Computed values

We ran r²SCAN on MgZn₂In₂O₆ in R3m, rhombohedral (+2% biaxial strain in the (11-20) plane) and found that its energy relative to the unstrained structure is 5.937 meV per atom and its average in-plane normal stress (+ tensile, − compressive) is 3.771 GPa. When Co₄PdPt₃ in I4/mmm, tetragonal is calculated with EAM (force field), the bulk modulus K is 230 GPa.